Calculated properties

Formula, Space group, Case, lab value, Theory, Remark, Theoretical band gap [eV]
CoFeMnTi, "F-43m, no. 216", -, -, r2SCAN meta-GGA, doubtful, 0.00
Hg3STe2, "Cmc21, no. 36", -, -, r2SCAN+D3(BJ), -, 0.00
(110)-oriented Ni5Pt2Mn3 surface, "Pmmm, no. 47", t_film = 6.3 Å, -, r2SCAN meta-GGA, -, 0.00
(001)-oriented SnV surface, "I4/mmm, no. 139", t_film = 7.4 Å, -, rMGGAC, -, 0.00
NbLi2O3, "C2/m, no. 12", -, -, r2SCAN+D3(BJ)-ATM, -, 0.74
arsenic trioxide (As2O3), "P21, no. 4", "2D sheet, 1-layer slab", bulk As2O3 (phase not stated): band gap = 4.0 eV, HSE12, -, 5.43
(11-20)-oriented MnLa2MgO6 surface, "R-3, no. 148", t_film = 5.5 Å, -, HSE06 hybrid DFT, -, 2.95
TiZr4C4N, "Imm2, no. 44", -, -, DFT (PBEsol), -, 0.00
(110)-oriented AlRu4Ta2Ti surface, "P4/mmm, no. 123", t_film = 4.4 Å, -, r2SCAN+SOC, -, 0.00
(100)-oriented BiTi2Hf2Sb surface, "I4mm, no. 107", t_film = 7.9 Å, -, HISS, -, 0.00
(100)-oriented AlGaBAs3 surface, "Imm2, no. 44", t_film = 11.3 Å, -, SCAN, doubtful: the gap is so narrow that the bands may be crossed or inverted, 0.13
(110)-oriented CrWTa4 surface, "P4/mmm, no. 123", t_film = 4.5 Å, -, HSE06 hybrid DFT, -, 0.00